DFT results

formula & symmetry & system & functional & remark & result \\
\hline
A15 Mo$_{3}$Sn & - & -1% equibiaxial strain in (001) & HISS & - & calculated band-gap energy 0.0 eV \\
CuGaC$_{4}$N$_{4}$ & No. 215 & uniaxial strain ∥ [111]: +0.75% & DFT (LDA) & - & calculated minimum direct energy gap 3.434 eV \\
Ca3MgRh4N4 & I-42m & - & AM05 & - & mean atomic volume 15 Å³/atom \\
ordered BeCd$_{0.5}$Zn$_{0.5}$Se$_{2}$ & No. 156 & - & r2SCAN+D3(BJ)-ATM & - & static dielectric constant ε$_{0}$ 9 \\
Sc2InAlN4 & R3m & +0.75% biaxial strain in the (0001) plane & TASK & - & calculated band-gap energy 1.8 eV \\
Cd2Be3S2Te3 & R3m & - & PET-OMAD-S+D3(BJ) (machine-learned potential) & - & lowest optical phonon frequency at Γ (imaginary shown as negative) 29.50 cm^-1 \\
HgGaAlTe3Se & P1 & - & DFT-r2SCAN & doubtful & conduction-band effective mass 0.18 m_0 \\
BaHgGa2Al & I-4m2 & - & PET-MAD-S 1.6 (machine-learned potential) & - & formation energy -0.4 eV/atom \\
NaAlS$_{2}$ & No. 15 & - & DFT-r2SCAN & - & calculated minimum direct energy gap 4.202 eV \\
ordered CuIn$_{0.5}$Ga$_{0.5}$O$_{2}$ & No. 12 & - & DFT-r2SCAN & - & Debye characteristic temperature from elastic data 409.4 K \\
anti-NiAs-type NbN & - & uniaxial [0001] strain of +1.6%, laterally clamped & DFT (LDA) & - & density of states within about 0.2 eV of the Fermi energy 0.203 states/eV per atom; mean Fermi velocity ⟨v$_{F}$⟩ 4.531 10⁵ m/s; strain-induced change in total energy 5.073 meV/atom; uniaxial stress (tension positive) 10.52 GPa \\
MgCd$_{5}$Te$_{6}$ & No. 21 & - & DFT-r2SCAN & - & mean atomic volume 35 Å³/atom \\
ordered SnS$_{0.5}$Se$_{0.25}$Te$_{0.25}$ & No. 99 & using the Pb$_{4}$S$_{2}$SeTe cell parameters & DFT-HSE06 & - & calculated band-gap energy 0.5 eV \\
wurtz-stannite AgCd$_{2}$GaSe$_{4}$ & No. 31 & - & DFT-r2SCAN & - & conduction-band effective mass 0.10 m_0 \\
ordered SrPb$_{2}$Te$_{2.5}$S$_{0.5}$ & No. 12 & - & r2SCAN+rVV10 & - & calculated minimum direct energy gap 1.593 eV \\
ordered Ba$_{0.25}$Ca$_{0.25}$Sr$_{0.5}$Au$_{2}$ & No. 12 & - & DFT-PBEsol & doubtful: the cell and its end members may not have kept one structure & ΔE$_{mix}$ vs. Immm BaSrAu$_{4}$ and Immm CaSrAu$_{4}$ 9.482 meV/atom \\
NaYIn2Cl6 & R3 & - & SevenNet-0 (machine-learned potential) & - & formation energy -1.7 eV/atom \\
LiLaO$_{2}$ & No. 166 & - & DSH & - & calculated band-gap energy 6.2 eV \\
SrPbCu2As2 & P-3m1 & - & r2SCAN+SOC & - & formation energy -0.5 eV/atom \\
YLiAu4 & R3m & - & WC & doubtful: it includes the strain energy of another functional's geometry & formation energy -0.6 eV/atom \\
ZnCd$_{2}$Al$_{2}$S$_{6}$ & No. 1 & - & DFT-r2SCAN & - & mean atomic volume 23 Å³/atom \\
CaSnSe$_{2}$ & No. 166 & - & PET-OMat-S (machine-learned potential) & - & arithmetic mean of the Voigt and Reuss shear moduli 27.75 GPa; Hill Young's modulus E$_{H}$ 69.64 GPa; C$_{11}$ 79.75 GPa; C$_{12}$ 24.53 GPa; C$_{13}$ 35.19 GPa; C$_{33}$ 77.33 GPa \\
W3Rh2Pt & P3m1 & - & DFT-PBEsol & doubtful: the cell is unstable against strain in DFT & C$_{11}$ 430.9 GPa; C$_{12}$ 295.4 GPa; C$_{13}$ 170.1 GPa; C$_{33}$ 548.7 GPa; C$_{44}$ -57.29 GPa \\
COSe & No. 160 & - & HSE06+D3 & - & calculated density 2.309 g/cc; average nearest-neighbor distance 1.340 Å; cell length a 6.646 Å; unit-cell parameter c 6.032 Å; average distance from the Se site to its first coordination shell 1.702 Å \\